Calculated properties

Q: What does MACE-MPA-0 (machine-learned potential) give for Pd₂Sn (P6̄2m)?
A: The energy of formation is -0.5 eV/atom.

Q: What does WC give for the Ir₂ZnAl(110) surface (Fm3̄m) (t_film = 8.5 Å)?
A: The density of states within about 0.2 eV of the Fermi level is 0.566 states/eV per atom.

Task: estimate the DFT-HSE06 result for the Sc₃CoIn₂(110) surface (P4/mmm) (t_film = 4.5 Å).
Answer: net moment 0.1 μB/atom

Q: What does EV93 give for Tl₃AgH₄ (Imm2) (remark: doubtful)?
A: The hole mass (harmonic mean over directions) is 0.470 m_e.